Simulation summary

[PBEsol on rescaled r2SCAN geometries] Mo [Im-3m], pair of H atoms occupying interstitial sites, 108 atoms in the defect-free supercell (remark: not checked against measurements; only an order of magnitude, with no vibrational entropy): equilibrium log₁₀[c_pair/(c1 c2)] in dilute solution at 100 °C (c1 and c2 for unpaired atoms, all concentrations per host atom) = 0.3, equilibrium log₁₀[c_pair/(c1 c2)] in dilute solution at 400 °C (c1 and c2 for unpaired atoms, all concentrations per host atom) = 0.2
[r²SCAN] Rh [Fm-3m], interstitial O paired with Ru substituting for Rh, 108 atoms in the defect-free supercell (remark: not checked against measurements; only an order of magnitude, with no vibrational entropy): equilibrium log₁₀[c_pair/(c1 c2)] in dilute solution at 100 °C (c1 and c2 for unpaired atoms, all concentrations per host atom) = 2.5, equilibrium log₁₀[c_pair/(c1 c2)] in dilute solution at 400 °C (c1 and c2 for unpaired atoms, all concentrations per host atom) = 1.8